Computed values

PBE0-D3(BJ) run on the gas-phase reaction Pt(CO)3(PMe3) → Pt(CO)3 + PMe3 (remark: not checked against measurements) finished: bond dissociation enthalpy, ΔH_298 = 120.0 kJ mol⁻¹, reaction entropy at 298 K and 1 bar = 165 J/(mol K)
CCSD(T)//PBE0-D3(BJ) run on gas-phase reaction GaMe(NH2)2 → Ga(NH2)2 + Me (remark: not checked against measurements; a structure keeps a stray imaginary mode) finished: bond dissociation enthalpy, ΔH_298 = 331.3 kJ mol⁻¹
ωB97M-V//PBE0-D3(BJ) run on gas-phase reaction Cr(CO)5(thf) → Cr(CO)4(thf) + CO, thf: tetrahydrofuran (remark: this method missed its lab check) finished: bond dissociation enthalpy, ΔH_298 = 123.8 kJ mol⁻¹, ΔG_rxn at 298 K and 1 bar = 78 kJ mol⁻¹, ΔG_rxn at 500 K and 1 bar = 46 kJ mol⁻¹, ΔG_rxn at 700 K and 1 bar = 13 kJ mol⁻¹
ωB97M(2)//PBE0-D3(BJ) run on gas-phase reaction NbF5(CO) → NbF5 + CO (remark: not checked against measurements) finished: bond dissociation enthalpy, ΔH_298 = 34.5 kJ mol⁻¹
ωB97M(2)//PBE0-D3(BJ) run on gas-phase reaction HfCl3(NEt2) → HfCl2(NEt2) + Cl (remark: not checked against measurements) finished: bond dissociation enthalpy, ΔH_298 = 514.0 kJ mol⁻¹
PBE0-D3(BJ) run on gas-phase reaction CoCp(CO)(OH2) → CoCp(OH2) + CO (remark: this method missed its lab check; a ground state's spin is unsure) finished: bond dissociation enthalpy, ΔH_298 = 151.8 kJ mol⁻¹, reaction entropy at 298 K and 1 bar = 149 J/(mol K)
ωB97M-V//PBE0-D3(BJ) run on the gas-phase reaction AlHI2 → AlHI + I (remark: not checked against measurements) finished: bond dissociation enthalpy, ΔH_298 = 332.2 kJ mol⁻¹, ΔG_rxn at 298 K and 1 bar = 293 kJ mol⁻¹, ΔG_rxn at 500 K and 1 bar = 265 kJ mol⁻¹, ΔG_rxn at 700 K and 1 bar = 237 kJ mol⁻¹
ωB97M-V//PBE0-D3(BJ) run on the gas-phase reaction Zr(nPr)(OMe)3 → Zr(OMe)3 + nPr (remark: not checked against measurements) finished: bond dissociation enthalpy, ΔH_298 = 279.0 kJ mol⁻¹, ΔG_rxn at 298 K and 1 bar = 221 kJ mol⁻¹, ΔG_rxn at 500 K and 1 bar = 180 kJ mol⁻¹, ΔG_rxn at 700 K and 1 bar = 138 kJ mol⁻¹
r²SCAN-D4//PBE0-D3(BJ) run on gas-phase reaction Al(hfac)3 → Al(hfac)2 + hfac, hfac: hexafluoroacetylacetonato (remark: not checked against measurements; the program warned about an electronic state) finished: bond dissociation enthalpy, ΔH_298 = 393.1 kJ mol⁻¹
ωB97M(2)//PBE0-D3(BJ) run on gas-phase reaction Ga(NMe2)(OH)2 → Ga(NMe2)(OH) + OH (remark: not checked against measurements) finished: bond dissociation enthalpy, ΔH_298 = 432.7 kJ mol⁻¹
r²SCAN-D4//PBE0-D3(BJ) run on gas-phase reaction Li(acnac) → Li + acnac, acnac: 4-methylamino-3-penten-2-onato (remark: not checked against measurements) finished: bond dissociation enthalpy, ΔH_298 = 417.9 kJ mol⁻¹
ωB97M-V//PBE0-D3(BJ) run on gas-phase reaction Mo(NEt2)6 → Mo(NEt2)5 + NEt2 (remark: not checked against measurements; a species has a lower, rearranged form) finished: bond dissociation enthalpy, ΔH_298 = 84.4 kJ mol⁻¹, ΔG_rxn at 298 K and 1 bar = 9 kJ mol⁻¹, ΔG_rxn at 500 K and 1 bar = -41 kJ mol⁻¹, ΔG_rxn at 700 K and 1 bar = -90 kJ mol⁻¹
ωB97M(2)//PBE0-D3(BJ) run on gas-phase reaction SnCl3(OCH2CF3) → SnCl3 + OCH2CF3 (remark: not checked against measurements) finished: bond dissociation enthalpy, ΔH_298 = 319.0 kJ mol⁻¹
ωB97M-V//PBE0-D3(BJ) run on gas-phase reaction Ga(hfac)3 → Ga(hfac)2 + hfac, hfac: hexafluoroacetylacetonato (remark: not checked against measurements) finished: bond dissociation enthalpy, ΔH_298 = 398.6 kJ mol⁻¹, ΔG_rxn at 298 K and 1 bar = 332 kJ mol⁻¹, ΔG_rxn at 500 K and 1 bar = 283 kJ mol⁻¹, ΔG_rxn at 700 K and 1 bar = 235 kJ mol⁻¹
PBE0-D3(BJ) run on gas-phase reaction Ta(NMe2)2 → Ta(NMe2) + NMe2 (remark: not checked against measurements) finished: bond dissociation enthalpy, ΔH_298 = 386.4 kJ mol⁻¹, reaction entropy at 298 K and 1 bar = 184 J/(mol K)
ωB97M(2)//PBE0-D3(BJ) run on the gas-phase reaction Te(hmds)2 → Te(hmds) + hmds, hmds: bis(trimethylsilyl)amido (remark: not checked against measurements) finished: bond dissociation enthalpy, ΔH_298 = 248.1 kJ mol⁻¹
CCSD(T)//PBE0-D3(BJ) run on gas-phase reaction TaH4 → TaH3 + H (remark: not checked against measurements; spin-orbit coupling is treated only roughly; the program warned about an electronic state) finished: bond dissociation enthalpy, ΔH_298 = 302.4 kJ mol⁻¹
CCSD(T)//PBE0-D3(BJ) run on the gas-phase reaction ZnMe(CF3) → Zn(CF3) + Me (remark: the same calculation in ωB97M-V missed its lab check) finished: bond dissociation enthalpy, ΔH_298 = 323.5 kJ mol⁻¹
r²SCAN-D4//PBE0-D3(BJ) run on the gas-phase reaction BiCl2(OH) → BiCl2 + OH (remark: not checked against measurements) finished: bond dissociation enthalpy, ΔH_298 = 300.9 kJ mol⁻¹
ωB97M(2)//PBE0-D3(BJ) run on gas-phase reaction Mg(dmae)2 → Mg(dmae) + dmae, dmae: 2-dimethylaminoethoxo (remark: not checked against measurements) finished: bond dissociation enthalpy, ΔH_298 = 482.6 kJ mol⁻¹
PBE0-D3(BJ) run on gas-phase reaction Zn(acac)2(AsH3) → Zn(acac)2 + AsH3, acac: acetylacetonato (remark: not checked against measurements; a ligand is only loosely held) finished: bond dissociation enthalpy, ΔH_298 = 12.6 kJ mol⁻¹, reaction entropy at 298 K and 1 bar = 109 J/(mol K)
CCSD(T)//PBE0-D3(BJ) run on the gas-phase reaction Si(OMe)3(StBu) → Si(OMe)3 + StBu (remark: not checked against measurements) finished: bond dissociation enthalpy, ΔH_298 = 394.8 kJ mol⁻¹
ωB97M(2)//PBE0-D3(BJ) run on gas-phase reaction SiH3Et → SiH3 + Et finished: bond dissociation enthalpy, ΔH_298 = 359.1 kJ mol⁻¹
ωB97M-V//PBE0-D3(BJ) run on gas-phase reaction ReI(CO)5 → Re(CO)5 + I finished: bond dissociation enthalpy, ΔH_298 = 256.4 kJ mol⁻¹, ΔG_rxn at 298 K and 1 bar = 215 kJ mol⁻¹, ΔG_rxn at 500 K and 1 bar = 186 kJ mol⁻¹, ΔG_rxn at 700 K and 1 bar = 156 kJ mol⁻¹